## NiAl (Pm-3m), Co migration by the vacancy mechanism, on Ni's site, paired with a vacancy of Ni
RPBE on r2SCAN geometries results
local magnetic moment on Co in the transition state: 0.84 μB

## Cu (No. 225), Mo solute atom at the (100) surface, one Mo solute per 7.6 Å of ledge, unreconstructed vicinal (9 1̄ 1) face with ledges along [011] and terraces 11.4 Å across, energy zero taken as Mo embedded mid-terrace in the top layer, replacing one Cu
r2SCAN+rVV10 on rescaled PBEsol geometries results
remark: not checked against measurements; a single point with large forces left, so relaxing it would change the energy; relaxed with another moment than this method's
site energy for substitution of a step-edge Cu atom: 0.15 eV
site energy of the solute embedded in the lower terrace in place of a top-layer copper atom at the step foot: -0.24 eV
site energy as a step-attached adatom (extra Cu atom referenced to the bulk): 0.50 eV
site energy of the solute adsorbed on the terrace, with a bulk reservoir for the extra copper atom: 1.14 eV

## amorphous InGaZnO4 of low density (5.53 g/cm³), O atom (bonded to 2 In, 1 Ga and 1 Zn; 3.56 Å from the defect) at interstitial H (charge +1; as a hydroxyl; nearest metals Ga at 2.4 Å, Ga at 2.5 Å, In at 2.7 Å, Ga at 2.8 Å and In at 3.5 Å)
DFT-r2SCAN results
remark: not checked against measurements; a learned potential made the glass; without the cell's charged background, about 0.2 eV higher per unit of positive charge; with the core hole its sign may differ
O 1s XPS binding energy shift (initial-state approximation) referenced to the mean of all O sites in the defect-free film: 0.40 eV
ΔEB(O 1s, initial state) with respect to the same site in the defect-free cell: 0.19 eV

## h-BN (No. 194), O_N center, at the measured lattice, charge 0, spin 1/2, about Cs symmetry, nucleus: N with 3 B at 1.44 to 1.45 Å, 3.9 Å from the atom with the most spin, mean of 2 alike
PBEsol on HSE06 geometries results
¹⁴N isotropic hyperfine coupling constant: 1.94 MHz
¹⁴N dipolar HFCC A_dip (A∥ = A_iso + 2A_dip): 0.20 MHz
¹⁴N nuclear quadrupole coupling constant: 0.18 MHz
net unpaired spin inside the atomic Voronoi polyhedron: 0.005 electrons